| Compound | Space group | System | Theory | Cell volume per atom [Å3/atom] |
|---|---|---|---|---|
| Y4SnTe4 | C2/m, no. 12 | -1.5% biaxial strain in the (100) plane | MACE-MPA-0 (machine-learned potential) | 32.5 |
| SnMo3Se6Te2 | P3m1, no. 156 | at 4.5 GPa | r²SCAN+rVV10 | 21.1 |